Calculated properties

Within PET-MAD-S 1.6 (machine-learned potential), Hf3Al3C5 (space group P63/mmc) (+0.5% biaxial strain in the (0001) plane) is found to have an energy relative to the unstrained cell of 0.934 meV/atom and a mean in-plane stress, positive in tension of 2.415 GPa.
OsRuB4 (space group Pmm2) (under biaxial strain of +2% in the (001) plane, other dimensions fixed) was studied in MACE-MPA-0 (machine-learned potential), where its energy relative to the unstrained cell equals 13.89 meV/atom and its mean in-plane stress, positive in tension equals 11.60 GPa.
FePtNi2 (space group Pmmm) (under biaxial strain of +1.6% in the (001) plane, other dimensions fixed) was studied in EAM (force field), where its energy relative to the unstrained cell equals 7.605 meV/atom and its mean in-plane stress, positive in tension equals 6.324 GPa.
In2Ga2SbP3 (space group Cmm2) (+1.8% shear strain between [100] and [010]) was studied in PBE+D3, where its energy relative to the unstrained cell equals 0.586 meV/atom and its shear stress equals 0.406 GPa.